DFT results

rhombohedral Cd$_3$Zn$_4$S$_3$Te$_4$ (R3m, #160), $\mathrm{Bi_{S}}$ defect (site 2 of 3), 1 in 9 by PET-OMat-S (machine-learned potential) => substitutional energy 2.32 eV
Hf2Ge (I4/mcm), Be substituting for Ge, 12.5% Be by r²SCAN+SOC => density of states within about 0.4 eV of the Fermi energy 0.546 states/eV per atom
orthorhombic Cu$_3$Al (Pmmn, #59), $\mathrm{Au_{Cu}}$ defect (site 2 of 2), 1 in 24 by HSE06 => density of states within about 0.4 eV of the Fermi energy 0.255 states/eV per atom
monoclinic Sr$_2$HfPbO$_6$ (P2$_1$/c, #14), $\mathrm{N_{O}}$ defect (site 2 of 3), 1 in 24 by AM05 => calculated energy separation between the highest filled and lowest empty states 0.208 eV
monoclinic Ca$_2$Pt$_2$GaSn$_3$ (Cm, #8), (010) face, 6.6 Å film by r2SCAN => work function 3.94 eV
TiTa$_2$Ru$_4$Al, (110) film, about 9 Å thick, with Ag for the outermost Al by HSE06 => work function 4.76 eV
tetragonal Y$_2$PtCu$_4$Ga$_3$ (P-4m2, #115) by HSE06 => density of states within about 0.4 eV of the Fermi energy 0.418 states/eV per atom
rhombohedral Cd$_2$Zn$_5$S$_5$Te$_2$ (R3m, #160) by HSE06 => calculated width of the largest electronic gap close to E$_F$ 1.032 eV, calculated energy separation between the highest filled and lowest empty states 1.032 eV
tetragonal MgTl$_2$SnS$_4$ (I-42m, #121), $\mathrm{Ti_{Sn}}$ defect, 1 in 4 by PET-OMat-S (machine-learned potential) => substitutional energy -2.34 eV
Ti2Ta2Nb2C3 (C2/m) by PBEsol => formation energy per atom -0.63 eV/atom
PbVAsO6 (P312), (11-20) surface, 7.5 Å film by r²SCAN+rVV10 => ionization energy 7.11 eV
In2SeS (Imm2) by rVV10 => bulk modulus 29 GPa
CaF2-type UN$_2$, $\mathrm{O_{N}}$ defect, 1 in 32 by r2SCAN (remark: doubtful) => substitutional energy -3.14 eV
hexagonal Hf$_6$Sn$_2$Ge (P-62m, #189) by SG4 (remark: doubtful: it includes the strain energy of another functional's geometry) => formation energy per atom -0.57 eV/atom
Na4RuH6 (R-3c), Ir substituting for Ru, 1 in 4 by PBEsol => substitutional energy 0.13 eV
hexagonal Y$_3$PtAl$_3$Si$_2$ (P-62m, #189) by PET-OMAD-S (machine-learned potential) => Hill-averaged shear modulus G$_H$ 62.60 GPa, E$_{Hill}$ 154.4 GPa, c$_{11}$ 157.7 GPa, c$_{12}$ 60.72 GPa, c$_{13}$ 60.85 GPa, c$_{33}$ 191.7 GPa
Mg2MnCl6, neutral Cl vacancy (next to 1 Mg and 2 Mn) in a sheet, 27-atom cell by PBEsol => cell spin magnetic moment 14 μB, largest atomic spin magnetic moment 4.441 μB
triclinic GeCr$_2$VSe$_4$S$_2$ (P1, #1) by r2SCAN => density of states within about 0.4 eV of the Fermi energy 0.311 states/eV per atom, near-E$_F$ spin polarization 44.23 %, largest atomic spin magnetic moment 3.035 μB
monoclinic Rb$_2$OsO$_2$F$_4$ (C2/m, #12), neutral $\mathrm{V_{Rb}}$ defect, 36-atom cell by r2SCAN (remark: doubtful) => cell spin magnetic moment 0.272 μB, largest atomic spin magnetic moment 0.156 μB
A-Gd$_2$O$_3$ by PBEsol => magnetization M 2.80 Bohr magnetons per atom
hexagonal ZrTaW$_4$ (P6$_3$mc, #186) by PBEsol => density of states within about 0.4 eV of the Fermi energy 0.635 states/eV per atom, Hill-averaged shear modulus G$_H$ 86.37 GPa, E$_{Hill}$ 232.1 GPa, Γ-point frequency of the computational cell's topmost phonon branch 271.3 cm^-1, enthalpy of mixing ΔH$_{mix}$ from the P63/mmc end members TaW$_2$ and ZrW$_2$ -6.118 meV per atom, Poisson's ratio (Hill) 0.344
monoclinic ordered Sc$_{0.5}$Ga$_{0.25}$Al$_{0.25}$N (Pm, #6), neutral $\mathrm{V_{N}}$ defect (next to 1 Al, 2 Ga and 1 Sc), 32-atom cell by DD-r²SCANH => calculated width of the largest electronic gap close to E$_F$ 1.348 eV, calculated energy separation between the highest filled and lowest empty states 0.961 eV, cell spin magnetic moment 1 μB, largest atomic spin magnetic moment 0.090 μB
trigonal InSbSSe$_2$ (P3m1, #156), sheet, 1 layer by HSE06+D3(BJ) (remark: doubtful: it includes the strain energy of another functional's geometry) => formation energy per atom -0.39 eV/atom
ZrSnS2Se2 (Pmn21) by rVV10 => calculated bandgap 0.00 eV